Calculated properties

Zn2Si2Sb3As (space group C2) was studied in r2SCAN, where its volume per atom equals 26 A^3/atom.
Within HSE06, SrBi2S4 (space group Cmcm) is found to have a formation energy per atom of -0.9 eV atom⁻¹.
Within PBEsol, Zn2SnGeN4 (space group Pc) is found to have a volume per atom of 12 A^3/atom.
Within WC, BaSrLaTaO6 (space group Cm) (remark: doubtful: it includes the strain energy of another functional's geometry) is found to have a formation energy per atom of -3.1 eV atom⁻¹.
In2Te (space group R-3m) was studied in HSE06, where its volume per atom equals 32 A^3/atom.
Within r2SCAN+rVV10, HgCP2 (space group P2_1/c) is found to have a volume per atom of 23 A^3/atom.
Within PET-MAD-S 1.6 (machine-learned potential), Al2GaBN4 (space group I-4) (-3% biaxial strain in the (001) plane) is found to have an elastic strain energy of 20.52 meV/atom and an average in-plane stress (σxx + σyy)/2 (tensile > 0) of -12.30 GPa.
Ga2At3 (space group I4_1/amd) was studied in HSE06, where its volume per atom equals 38 A^3/atom.
ordered Sn0.5Ge0.5 (space group Pmma) (at 4 GPa) was studied in r2SCAN, where its d_max from Sn to its first coordination shell equals 2.731 Å and its volume strain εV equals -6.258 %.
Sn3Se4Te2 (space group P-3m1) was studied in vdW-DF2, where its volume per atom equals 32 A^3/atom.
calcium fluoride (space group Fm-3m) was studied in PBEsol, where its incompressibility equals 88 GPa. When it is measured, the bulk modulus is 83 GPa (fluorite).
Within PET-OMat-S (machine-learned potential), NbZrHf2N4 (space group P4mm) is found to have a GH of 128.0 GPa, an aggregate Young's modulus Y (VRH) of 328.9 GPa, an elastic tensor component C11 of 424.9 GPa, an elastic tensor component C12 of 232.5 GPa, an elastic tensor component C13 of 110.7 GPa and an elastic tensor component C33 of 536.5 GPa.
OsNbSb (space group F-43m) was studied in GAM, where its formation energy per atom equals 0.1 eV atom⁻¹.
Al2Ga4As3P3 (space group P3m1) was studied in r2SCAN (remark: doubtful), where its electron band mass equals 0.20 mₑ.
Within PBEsol, Zn5CdS5Se (space group P3m1) is found to have a formation energy per atom of -0.8 eV atom⁻¹.
Within HISS+SOC, W2TaN3 (space group Cm) is found to have a density of electronic states g(E) within roughly 0.2 eV on either side of the Fermi level of 0.366 states/eV per atom.